Calculated properties

According to r²SCAN, tetragonal intermetallic Y3AgAu2 [P4/mmm] has a reflectance at 450 nm of 28 %, a reflectance at 550 nm of 38 %, a reflectance at 633 nm of 53 % and a reflectance at 650 nm of 57 %.
At the r²SCAN level, tetragonal intermetallic LaIr2Al2 [P4/nmm] shows a ρλ product along the least favorable axis of 24.4 ×10⁻¹⁶ Ω m².
According to r²SCAN+U, CeYbSi2O7 [C2] has a ΔH_f of -3.48 eV atom⁻¹.
According to r²SCAN, tetragonal lanthanum scandium rhodium phosphide (La2ScRh4P3) [P-4m2] has an electron occupation of the 4d subshell per rhodium atom of 8.3, an occupied Rh 4d band center relative to the Fermi level of -3.10 eV, an electron occupation of the 3p subshell per phosphorus atom of 3.6 and an occupied P 3p band center relative to the Fermi level of -4.41 eV.
According to r²SCAN, monoclinic intermetallic YMg9Pd3 [C2/m] has a plasma frequency of 3.99 eV, a v_F,rms of 5.09 ×10⁵ m/s, a figure of merit ρ_0λ of 17.5 ×10⁻¹⁶ Ω m², a lowest Drude plasma frequency of 3.73 eV, a largest principal value of ω_p of 4.35 eV and an electrical resistivity times electron mean free path (ρ·λ) for transport along the best axis of 15.7 ×10⁻¹⁶ Ω m².
According to r²SCAN, orthorhombic perovskite RuCaO3 has a principal component of the electric field gradient at the calcium site of -2.03 ×10²¹ V/m², a quadrupole asymmetry parameter for calcium of 0.02, a Ca NQCC (absolute value) of 2.00 MHz, a highest-frequency Ca NQR line of 0.428 MHz, a principal component of the electric field gradient at the ruthenium site of -2.32 ×10²¹ V/m² and a quadrupole asymmetry parameter for ruthenium of 0.67.
At the HSE06 level, monoclinic lead cadmium oxide (Pb3Cd2O8) [C2/m] shows a computed smallest direct gap of 1.46 eV, a computed E_gap with SO coupling of 1.48 eV and a computed minimum direct band gap with spin-orbit coupling of 1.48 eV.
According to r²SCAN, monoclinic SrSiS3 [C2/m] has an elastic modulus c44 of 21.6 GPa, an elastic modulus c55 of 22.9 GPa, an elastic modulus c66 of 16.1 GPa, an elastic modulus c15 of 9.0 GPa, an elastic modulus c25 of -1.1 GPa and an elastic modulus c35 of 12.0 GPa.
At the r²SCAN level, orthorhombic intermetallic TiTa2Ir3 [Cmmm] shows an interband contribution to ε_2 at 0.5 eV of 77, an interband contribution to ε_2 at 0.75 eV of 38, an interband contribution to ε_2 at 1 eV of 20, an interband contribution to ε_2 at 1.25 eV of 8.6, an interband contribution to ε_2 at 1.5 eV of 11 and an interband contribution to ε_2 at 2 eV of 19.
According to r²SCAN, tetragonal barium palladium platinum arsenide (Ba2Pd3PtAs4) [P-4m2] has a Fermi-level DOS including spin-orbit effects of 0.55 per eV per atom.
At the r²SCAN level, A15 Cr shows an absorption cross section per unit volume of a small sphere in water from 400 to 700 nm of 8.3 μm²/μm³ and an absorption cross section per unit volume of a small sphere in water from 700 to 1350 nm of 2.6 μm²/μm³.
According to r²SCAN, trigonal intermetallic Y3Mg2Ga [P-3m1] has an unscreened free-electron (Drude) plasma energy of 2.98 eV, a lowest plasmon energy of 12.32 eV, a solar absorptance of an opaque sample of 46 %, a visible light transmittance of a 10 nm film of 23 %, a spectral width of the hyperbolic regime of 0.00 eV and an average interband dielectric loss factor ε″ over the 800–2500 nm band of 20.
According to r²SCAN, the 197Au Mössbauer spectrum of cubic intermetallic Li2AuTl [F-43m] has a gold quadrupole splitting Δ of 0.00 mm/s.
According to r²SCAN+rVV10 shifted to the HSE06 gap, monoclinic C13H9NO2 [P21] has a refractive index in the long-wavelength limit of 1.95, an optical permittivity ε_opt of 3.81, a refractive index at 589 nm of 2.09, a Δn (long-wavelength limit) of 0.355, an optical birefringence at 589 nm of 0.485 and an Abbe coefficient of 7.5.
At the r²SCAN level, AgCoS2 [P63/mmc] shows an average Bader volume of Ag of 22.4 Å3, an average Bader volume of Co of 9.0 Å3 and an average Bader volume of S of 18.6 Å3.
At the r²SCAN level, orthorhombic intermetallic Mn3Sn2 [Pnma] shows a bulk modulus of 70 GPa.